Computed values

With DFT-LDA, we obtain for a neutral vacancy on the Cd sublattice (site 1 of 3) in Cd₃Zn₃S₅Se [P3m1] (periodic cell with 36 atoms) a M_tot per cell of 0.001 Bohr magnetons and a highest spin moment of any atom of 0.001 Bohr magnetons.
Calculations on N substituting for O (5-fold site) in Sr2CuTeO6 [I4/m] (3.33% N) with GGA-PBEsol (remark: doubtful: the moment doesn't fit the electron count, so bands are partly filled on this k-mesh) yield a M_tot per cell of 5.77 Bohr magnetons and a highest spin moment of any atom of 0.660 Bohr magnetons.
Calculations on Sn substituting for Ga in Ga2S2Te [I41md] (1 in 12) with GGA-PBEsol yield a M_tot per cell of 1 Bohr magnetons and a highest spin moment of any atom of 0.179 Bohr magnetons.
With GGA-PBEsol, we obtain for a neutral La vacancy (site 1 of 2) in La2HfWO8 [Pc] (24-atom cell) a M_tot per cell of 3 Bohr magnetons and a highest spin moment of any atom of 0.666 Bohr magnetons.
With GGA-PBE, we obtain for vanadium at the W position (next to 3 S and 3 Te) in ordered WS₁.₅Te₀.₅ [R3m] (substituted fraction x = 1/8) (remark: doubtful) a M_tot per cell of 0.121 Bohr magnetons and a highest spin moment of any atom of 0.086 Bohr magnetons.
Calculations on a neutral vacancy on the Cd sublattice in cubic rubidium cadmium fluoride [Pm3̄m] (periodic cell with 40 atoms) with HSE (remark: doubtful) yield a M_tot per cell of 2 Bohr magnetons.
Calculations on Sb at the Hf position in 1T-hafnium disulfide ((0001)-oriented, in-plane biaxial strain of +3%, 1 of 9 sites doped) with DFT-LDA (remark: doubtful: the moment doesn't fit the electron count, so bands are partly filled on this k-mesh) yield a M_tot per cell of 0.694 Bohr magnetons and a highest spin moment of any atom of 0.075 Bohr magnetons.
With GGA-PBEsol, we obtain for Fe substituting for V (site 2 of 2) in TaVP2 [C2] (11.1% Fe) (remark: doubtful: the moment doesn't fit the electron count, so bands are partly filled on this k-mesh) a M_tot per cell of 1.36 Bohr magnetons and a highest spin moment of any atom of 1.058 Bohr magnetons.
Calculations on a neutral Ga-on-Se antisite in a sheet of GaSe (gallium selenide) (periodic cell with 36 atoms) with revPBE+D3(BJ) (remark: doubtful) yield a M_tot per cell of 0.998 Bohr magnetons.
With PBE0, we obtain for Si substituting for Sb (site 1 of 4) in Al3AsSb2 [P3m1] (1 in 12) (remark: doubtful: the k-mesh, or the interpolation on it, may be too coarse) a M_tot per cell of 0.000 Bohr magnetons and a highest spin moment of any atom of 0.000 Bohr magnetons.
With r2SCAN+rVV10, we obtain for Ir at the Co position (next to 2 Co, 5 Cu and 5 Ni) in CoNiCu₂ [Cm] (substituted fraction x = 1/6) (remark: doubtful) a M_tot per cell of 13.17 Bohr magnetons.
Calculations on Pb at the In position in 2H-copper indium oxide (substituted fraction x = 1/8) with PBEsol+U (remark: doubtful) yield a M_tot per cell of 0.000 Bohr magnetons and a highest spin moment of any atom of 0.000 Bohr magnetons.
Calculations on Cl substituting for O in normal spinel Mg2TiO4 [Fd-3m] (12.5% Cl) with DFT-LDA yield a M_tot per cell of 1 Bohr magnetons and a highest spin moment of any atom of 0.439 Bohr magnetons.
With GGA-PBE, we obtain for Al at the Mg position (next to 1 S and 3 Te) in Mg₃S₂Te [P3m1] (substituted fraction x = 1/12) (remark: doubtful) a M_tot per cell of 0.214 Bohr magnetons and a highest spin moment of any atom of 0.011 Bohr magnetons.
With revTPSS, we obtain for a neutral vacancy on the Al sublattice in ordered ScGa₀.₅Al₀.₅O₃ [R3] (periodic cell with 40 atoms) a M_tot per cell of 3 Bohr magnetons and a highest spin moment of any atom of 0.378 Bohr magnetons.
With GGA-PBE, we obtain for a neutral Ga-on-P antisite (site 3 of 4) in Ga3Al2P4As [Cm] (30-atom cell) (remark: doubtful: the moment doesn't fit the electron count, so bands are partly filled on this k-mesh) a M_tot per cell of 0.792 Bohr magnetons and a highest spin moment of any atom of 0.102 Bohr magnetons.
With rSCAN, we obtain for Pb at the In position in InP (indium phosphide) [I4̄m2] ((001)-oriented, in-plane biaxial strain of -0.5%, 1 of 16 sites doped) (remark: doubtful) a M_tot per cell of 0.500 Bohr magnetons and a highest spin moment of any atom of 0.052 Bohr magnetons.
With GGA-PBE, we obtain for a neutral Li interstitial in rhombohedral perovskite lanthanum chromite (periodic cell with 30 atoms) (remark: doubtful) a M_tot per cell of 0.098 Bohr magnetons and a highest spin moment of any atom of 2.720 Bohr magnetons.
Calculations on a neutral H interstitial in sphalerite (zinc sulfide) (periodic cell with 32 atoms) with GGA-PBE yield a M_tot per cell of 1 Bohr magnetons and a highest spin moment of any atom of 0.352 Bohr magnetons.
With rev-vdW-DF2, we obtain for Cl at the Se position (site 4 of 5) in ordered W₀.₅Mo₀.₅Se₁.₂₅Te₀.₇₅ [P3m1] (substituted fraction x = 1/15) (remark: doubtful) a M_tot per cell of 0.366 Bohr magnetons and a highest spin moment of any atom of 0.068 Bohr magnetons.
Calculations on Sb at the Si position in NaGaSi₂O₆ [C2/c] (25% Sb doping) with GGA-PBE yield a M_tot per cell of 0.944 Bohr magnetons and a highest spin moment of any atom of 0.207 Bohr magnetons.
Calculations on Al substituting for Si (site 2 of 2) in YSi2NbO8 [I-4] (1 in 4) with GGA-PBEsol yield a M_tot per cell of 1 Bohr magnetons and a highest spin moment of any atom of 0.116 Bohr magnetons.
Calculations on a neutral Mn-on-Mg antisite in MgMnO₂ [C2/m] (periodic cell with 32 atoms) with r²SCAN yield a M_tot per cell of 5 Bohr magnetons and a highest spin moment of any atom of 4.484 Bohr magnetons.
With GGA-PBE, we obtain for a neutral Sr vacancy (9-fold site) in SrTiO3 [P63/mmc] (30-atom cell) (remark: doubtful: the moment doesn't fit the electron count, so bands are partly filled on this k-mesh) a M_tot per cell of 1.863 Bohr magnetons and a highest spin moment of any atom of 0.254 Bohr magnetons.
Calculations on a neutral N vacancy in Ge2SiN4 [I-42d] (28-atom cell) with LAK yield a M_tot per cell of 1 Bohr magnetons and a highest spin moment of any atom of 0.239 Bohr magnetons.
With mBJ, we obtain for a neutral Al-on-P antisite in AlPS₄ (aluminum thiophosphate) [I4̄] (periodic cell with 30 atoms) a M_tot per cell of 2 Bohr magnetons and a highest spin moment of any atom of 0.345 Bohr magnetons.
With DFT-LDA, we obtain for a neutral Se-on-W antisite (next to 6 Se) in ordered WS₀.₅Se₁.₅ [P3m1] (periodic cell with 24 atoms) (remark: doubtful) a M_tot per cell of 0.125 Bohr magnetons and a highest spin moment of any atom of 0.023 Bohr magnetons.
With GGA-PBE, we obtain for Cu substituting for Zr in HfZrO4 [P21] (1 in 4) a M_tot per cell of 1 Bohr magnetons and a highest spin moment of any atom of 0.365 Bohr magnetons.
Calculations on a neutral vacancy on the In sublattice in YSc₂InN₄ [P2/m] (periodic cell with 32 atoms) with GGA-PBEsol (remark: doubtful: the moment doesn't fit the electron count, so bands are partly filled on this k-mesh) yield a M_tot per cell of 1.149 Bohr magnetons and a highest spin moment of any atom of 0.095 Bohr magnetons.
With GGA-PBEsol, we obtain for N at the O position (site 3 of 3) in Ta₂O₅ (tantalum pentoxide) [Cmmm] (20% N doping) (remark: doubtful) a M_tot per cell of 0.143 Bohr magnetons and a highest spin moment of any atom of 0.074 Bohr magnetons.
Calculations on a neutral As vacancy in skutterudite CoAs3 [Im-3] (32-atom cell) with GGA-PBE (remark: doubtful: the moment doesn't fit the electron count, so bands are partly filled on this k-mesh) yield a M_tot per cell of 0.556 Bohr magnetons and a highest spin moment of any atom of 0.192 Bohr magnetons.
With HSE, we obtain for In at the Cd position (site 2 of 2) in CdZn₂Se₃ [P3m1] (substituted fraction x = 1/6) (remark: doubtful) a M_tot per cell of 0.500 Bohr magnetons and a highest spin moment of any atom of 0.105 Bohr magnetons.